DFT results

With vdW-DF, we obtain for the point defect Sn_Ga in copper gallium sulfide (CuGaS₂) in R3̄m (1 in 7) (remark: doubtful: it includes the strain energy of another functional's geometry) a substitution energy of 0.29 eV.
With PBEsol, we obtain for the point defect Ca_Ba in tetragonal barium peroxide (1 in 8) a substitution energy of 0.27 eV.
Calculations on the point defect Ge_Si in B27 titanium monosilicide (1 in 16) with PBE (remark: doubtful: it includes the strain energy of another functional's geometry) yield a substitution energy of 0.48 eV.
Calculations on the point defect B_Si in 3C-silicon carbide (1 in 27) with PBE (remark: doubtful: it includes the strain energy of another functional's geometry) yield a substitution energy of 2.40 eV.
Calculations on the point defect As_Ge (site 1 of 6) in ordered Sn₀.₂₅Si₀.₂₅Ge₀.₅ in P3m1 (1 in 18) with PBE (remark: doubtful) yield a substitution energy of 0.39 eV.
With LDA, we obtain for Sn substituting for Al (next to 8 Al and 4 Ti) in TiGaAl in I-4m2 (1 in 8) (remark: doubtful: it includes the strain energy of another functional's geometry) a substitution energy of 0.93 eV.
Calculations on Sn substituting for Ge in GeSi7 in Pm (1 in 4) with PBEsol yield a substitution energy of 0.49 eV.
With PET-MAD-S 1.6+D3(BJ) (machine-learned potential), we obtain for the point defect Te_Sb in ordered Ga₀.₅Al₀.₅As₀.₅Sb₀.₅ in P3m1 (under -2% of biaxial strain in the (0001) plane (on the ordered crystal's own axes), 1 in 9) a substitution energy of -0.23 eV.
Calculations on the point defect Sb_Zn in ordered Cd₀.₇₅Zn₀.₂₅S in P3m1 (under -2.4% of biaxial strain in the (0001) plane (on the ordered crystal's own axes), 1 in 4) with SevenNet-l3i5+D3(BJ) (machine-learned potential) yield a substitution energy of 2.02 eV.
Calculations on Ta substituting for Nb in NbVO5 in Cm (1 in 4) with r²SCAN+rVV10 yield a substitution energy of -0.61 eV.
With MACE-MPA-0 (machine-learned potential), we obtain for the point defect Sb_Ge in ordered Ge₀.₂₅Si₀.₇₅ in P4̄m2 (1 in 8) a substitution energy of 0.56 eV.
With PET-OMat-S (machine-learned potential), we obtain for the point defect Zn_Al in B20 PtAl in P2₁3 (1 in 16) a substitution energy of 1.04 eV.